Computed values

According to r²SCAN+rVV10, the reaction BH3(g) → BH2* + H* (dissociative adsorption; BH2 goes to the Ge atom and H to the Si atom) at the two atoms of one dimer (bare Si and bare Ge) on clean Si₀.₇₅Ge₀.₂₅(001)-(2×1) surface, pseudomorphically strained to Si (−1.0% strain) (slab model with a 2.36 nm² lateral cell) (remark: one random arrangement of the alloy; other bonds change too) has a length of the new B-Ge bond in the product of 1.98 Å and a length of the new H-Si bond in the product of 1.50 Å.